DFT results

Q: What does r2SCAN+U shifted to the HSE06 gap give for Ra2NiF6 (I4/mmm)?
A: The refractive index at long wavelengths is 1.61, the electronic permittivity is 2.58, the refractive index at 589 nm is 1.62, the birefringence at long wavelengths is 0.004, the birefringence at 589 nm is 0.005 and the Abbe number is 81.

Q: What does r2SCAN+U shifted to the HSE06 gap give for Tl2V5O13 (I4mm, no. 107)?
A: The refractive index at long wavelengths is 2.10, the electronic permittivity is 4.41, the refractive index at 589 nm is 2.26, the birefringence at long wavelengths is 0.095, the birefringence at 589 nm is 0.001 and the onset of direct absorption at 1 per μm is 2.59 eV.

Q: What does r2SCAN shifted to the HSE06 gap give for alpha-B?
A: The refractive index at long wavelengths is 2.95, the electronic permittivity is 8.72, the refractive index at 589 nm is 3.12, the birefringence at long wavelengths is 0.366, the birefringence at 589 nm is 0.437 and the onset of direct absorption at 1 per μm is 3.35 eV.
In the lab, B (beta-rhombohedral, R-3m) shows an electronic permittivity of 8.4 (polycrystal, short-wavelength side of the 21 um absorption band). In the lab, B (phase not stated) shows a refractive index of 3.4.

Q: What does r2SCAN shifted to the HSE06 gap give for BaSn2F6 (C2/c, no. 15)?
A: The refractive index at long wavelengths is 1.79, the electronic permittivity is 3.21, the refractive index at 589 nm is 1.85, the birefringence at long wavelengths is 0.137, the birefringence at 589 nm is 0.177 and the Abbe number is 20.

Task: estimate the r2SCAN shifted to the HSE06 gap result for Y2Se2S (Cmcm, no. 63).
Answer: refractive index at long wavelengths 2.66, electronic permittivity 7.06, refractive index at 589 nm 2.90, birefringence at long wavelengths 0.085, birefringence at 589 nm 0.139 and onset of direct absorption at 1 per μm 2.49 eV

Task: estimate the r2SCAN+U shifted to the HSE06 gap result for TiV3O8 (Cc, no. 9).
Answer: refractive index at long wavelengths 2.35, electronic permittivity 5.54, refractive index at 589 nm 2.61, birefringence at long wavelengths 0.133, birefringence at 589 nm 0.163 and onset of direct absorption at 1 per μm 2.31 eV

Q: What does r2SCAN shifted to the HSE06 gap give for Na5Dy4Si4O16F (I-4, no. 82)?
A: The refractive index at long wavelengths is 1.70, the electronic permittivity is 2.87, the refractive index at 589 nm is 1.71, the birefringence at long wavelengths is 0.007, the birefringence at 589 nm is 0.007 and the Abbe number is 63.

Q: What does r2SCAN+rVV10 shifted to the HSE06 gap give for Ca3CdCl8 (R-3m)?
A: The refractive index at long wavelengths is 1.71, the electronic permittivity is 2.94, the refractive index at 589 nm is 1.74, the birefringence at long wavelengths is 0.040, the birefringence at 589 nm is 0.042 and the Abbe number is 43.